Computed values

| Formula | Symmetry | System | Theory | Result |
|---|---|---|---|---|
| Cd₆Se₅S | No. 189 | - | r2SCAN meta-GGA | ΔEf -0.62 eV atom⁻¹ |
| Ag₅Li₃ | No. 123 | (110) biaxial strain, ε = +1% | HSE06 hybrid DFT | computed bandgap 0.00 eV |